DFT results

Compound  Space group  System  experimental value  Functional  Result
VMg4O5  C2/m, monoclinic  u: 2.5, j: 0.52, bands: r2scan, kelvin: 600  -  r2SCAN+DMFT on the frontier bands at 600 K with U = 2.5 eV and J = 0.52 eV, paramagnetic  PM-phase bandgap Eg with the frontier bands treated in DMFT 1.75 eV; long-lived local moment along one axis from paramagnetic DMFT on the frontier bands 2.9 μ_B
Cu2Li  Immm, orthorhombic  -  -  DFT (r2SCAN)  mass density 6.26 g/cc; energy relative to the most stable decomposition products 36 meV per atom; cohesion energy 3.12 eV/atom; N(EF) 0.29 per eV per atom
B2 nickel monoaluminide  Pm-3m, cubic  -  formation enthalpy = -120 kJ/mol (B2)  the RPA on formation and cohesion (on r2SCAN's orbitals)  cohesive energy E_coh from ACFDT-RPA 4.34 eV/atom; RPA formation energy -0.60 eV/atom
LiBeAs  P4/nmm  -  -  an optimally tuned hybrid (PBE-based)  short-range HFX fraction αSR (tuned) 26.8 %; spread of the WF selected for tuning 3.17 Å²